Calculated properties

DD-PBE0 on HSE06 geometries gives the Al-W pair (Al_Hf–W_Hf) in monoclinic hafnium(IV) oxide [P21/c] (charge -2, spin 3/2, about C1 symmetry, nucleus: Hf with 7 O at 2.03 to 2.27 Å, 3.12 Å from the atom with the most spin) an integrated spin magnetization in the atom's Voronoi volume of 0.009 electrons.

r2SCAN on HSE06 geometries predicts that the C-S pair (C_Si–S_C) in 4H-carborundum [P63mc] (4H polytype, charge +1, spin 1/2, on the hexagonal site of C and the quasi-cubic site of Si, about Cs symmetry, nucleus: C with 4 Si at 1.87 to 1.90 Å, 4.34 Å from the atom with the most spin, mean of 2 alike) has an integrated spin magnetization in the atom's Voronoi volume of 0.014 electrons.

PBEsol on HSE06 geometries gives the Hf-Li pair (Hf_Al–Li_Al) in aluminium nitride (charge 0, spin 1/2, about C1 symmetry, nucleus: Hf with 5 N at 1.97 to 2.81 Å, part of the defect, 4.45 Å from the atom with the most spin) an integrated spin magnetization in the atom's Voronoi volume of 0.003 electrons.

DD-PBE0 on HSE06 geometries predicts that interstitial Rh in α-aluminum(III) oxide [R-3c] (charge +1, spin 1, about S6 symmetry, nucleus: Rh with 6 O at 2.15 Å and 2 Al at 2.24 Å, part of the defect and with the most spin) has an integrated spin magnetization in the atom's Voronoi volume of 1.536 electrons.

DD-PBE0 on HSE06 geometries gives a Ti dopant on a La site in hexagonal lanthanum sesquioxide (charge +2, spin 1/2, about Cs symmetry, nucleus: Ti with 4 O at 1.82 to 1.84 Å, part of the defect, 3.32 Å from the atom with the most spin) an integrated spin magnetization in the atom's Voronoi volume of -0.008 electrons.

DD-PBE0 on HSE06 geometries gives a substitutional Ag dopant in elemental silicon (charge +1, spin 1, about Cs symmetry, nucleus: Si with 4 Si at 2.35 to 2.36 Å, 5.84 Å from the atom with the most spin, mean of 4 alike) (remark: the ground state is unsure) an integrated spin magnetization in the atom's Voronoi volume of 0.015 electrons.

DFT-HSE06 predicts that a Pt dopant on a Ga site in gallium monoarsenide (charge 0, spin 3/2, about Td symmetry, nucleus: Ga with 4 As at 2.45 to 2.46 Å, 6.92 Å from the atom with the most spin, mean of 12 alike) (remark: the ground state is unsure) has an integrated spin magnetization in the atom's Voronoi volume of 0.001 electrons and a p contribution to the site's PAW-sphere spin magnetisation of 0.001 electrons.

r2SCAN on HSE06 geometries gives F on O's site next to In on Sn's site in rutile SnO2 [P42/mnm] (charge +1, spin 1/2, about Cs symmetry, nucleus: Sn with 5 O at 2.00 to 2.06 Å and 1 F at 2.17 Å, 3.91 Å from the atom with the most spin) an integrated spin magnetization in the atom's Voronoi volume of -0.001 electrons.

PBEsol on HSE06 geometries gives the P-vacancy pair (P_Ge–V_Ge) in germanium (at the measured lattice, charge 0, spin 1/2, about Cs symmetry, nucleus: Ge with 4 Ge at 2.44 to 2.47 Å, 4.18 Å from the atom with the most spin, mean of 2 alike) (remark: probably depends on the cell's size; sensitive to the k-mesh) an integrated spin magnetization in the atom's Voronoi volume of 0.032 electrons.

DFT-HSE06 predicts that the P-Ti pair (P_Si–Ti_Si) in β-trisilicon tetranitride (charge -2, spin 1/2, about C1 symmetry, nucleus: Ti with 4 N at 1.93 to 1.99 Å, part of the defect and with the most spin) has an integrated spin magnetization in the atom's Voronoi volume of 0.843 electrons, a s-orbital spin population in the atom's PAW sphere of 0.007 electrons, a p contribution to the site's PAW-sphere spin magnetisation of 0.008 electrons and a d contribution to the site's PAW-sphere spin magnetisation of 0.798 electrons.

DD-PBE0 on HSE06 geometries predicts that the Hf-vacancy pair (Hf_In–V_In) in monoclinic indium gallium zinc oxide [P2/m] (Ga and Zn ordered in rows, charge -1, spin 1/2, on the In site with 6 O at a mean 2.19 Å and the In site with 6 O at a mean 2.19 Å, about C1 symmetry, nucleus: In with 6 O at 2.11 to 2.26 Å, 3.99 Å from the atom with the most spin) has an integrated spin magnetization in the atom's Voronoi volume of 0.000 electrons.

DD-PBE0 on HSE06 geometries predicts that Al on Ga's site next to F on N's site in wurtzite GaN [P63mc] (charge +1, spin 1/2, about Cs symmetry, nucleus: Ga with 4 N at 1.94 to 1.95 Å, 3.13 Å from the atom with the most spin, mean of 2 alike) (remark: this charge is never the stable one) has an integrated spin magnetization in the atom's Voronoi volume of 0.008 electrons.